{"formula": "InTaTeO5(TeO3)", "sg": "Pca21", "xc": "r²SCAN", "enthalpy of formation [eV per atom]": -1.85}
{"formula": "Ag2GaTe3", "sg": "Cc, No. 9", "xc": "r2SCAN+rVV10", "enthalpy of formation [eV per atom]": -0.17}
{"formula": "Sc2Mg2Ni3", "sg": "R-3m, No. 166", "xc": "r²SCAN", "enthalpy of formation [eV per atom]": -0.28}
{"formula": "WMnFeAl", "sg": "F-43m, No. 216", "xc": "r²SCAN", "enthalpy of formation [eV per atom]": -0.09}
{"formula": "Y2NiIr3Ge4", "sg": "P-4m2, No. 115", "xc": "r²SCAN", "enthalpy of formation [eV per atom]": -0.77}
{"formula": "Li2RhGa", "sg": "F-43m, No. 216", "xc": "r²SCAN", "enthalpy of formation [eV per atom]": -0.49}
{"formula": "BaCa7Mg5", "sg": "Imm2", "xc": "r²SCAN", "enthalpy of formation [eV per atom]": -0.03}
{"formula": "MnCuAu2", "sg": "I4/mmm, No. 139", "xc": "r²SCAN", "enthalpy of formation [eV per atom]": -0.19}
{"formula": "Sc6In2C", "sg": "Fm-3m", "xc": "r²SCAN", "enthalpy of formation [eV per atom]": -0.61}
{"formula": "Li3DyEr2S6", "sg": "C2/m, No. 12", "xc": "r²SCAN", "enthalpy of formation [eV per atom]": -2.13}
{"formula": "RbNaSeO4", "sg": "P63, No. 173", "xc": "r²SCAN", "enthalpy of formation [eV per atom]": -1.49}
{"formula": "ZrTi5", "sg": "C2/c, No. 15", "xc": "r²SCAN", "enthalpy of formation [eV per atom]": 0.03}
{"formula": "Na4Pd3RhO8", "sg": "C2/m, No. 12", "xc": "r²SCAN", "enthalpy of formation [eV per atom]": -1.13}
{"formula": "AcPuO4(OH)2", "sg": "P-1, No. 2", "xc": "r²SCAN", "enthalpy of formation [eV per atom]": -2.36}
{"formula": "Hg2B12H12", "sg": "P21/c, No. 14", "xc": "r²SCAN", "enthalpy of formation [eV per atom]": -0.14}
{"formula": "Li10Mg4O9", "sg": "P42/nmc, No. 137", "xc": "r²SCAN", "enthalpy of formation [eV per atom]": -2.28}
{"formula": "BaY2Mg3", "sg": "P4/mmm, No. 123", "xc": "r²SCAN", "enthalpy of formation [eV per atom]": -0.06}
{"formula": "Y2ZrAs3", "sg": "I4/mmm, No. 139", "xc": "r²SCAN", "enthalpy of formation [eV per atom]": -1.61}
{"formula": "Ca4Ir8As7", "sg": "P21/m, No. 11", "xc": "r²SCAN", "enthalpy of formation [eV per atom]": -0.73}
{"formula": "Rb2NpO2Cl4", "sg": "C2/m", "xc": "r2SCAN+U", "enthalpy of formation [eV per atom]": -2.34}
{"formula": "La3Mg4Sn4", "sg": "Immm, No. 71", "xc": "r²SCAN", "enthalpy of formation [eV per atom]": -0.63}
{"formula": "C18H16BrNO2", "sg": "P-1", "xc": "r2SCAN+rVV10", "enthalpy of formation [eV per atom]": -0.15}
{"formula": "Ni7GeSb2P2", "sg": "I4/mmm", "xc": "r²SCAN", "enthalpy of formation [eV per atom]": -0.30}
{"formula": "Tl3PmSe3", "sg": "P21/m, No. 11", "xc": "r2SCAN+rVV10", "enthalpy of formation [eV per atom]": -1.08}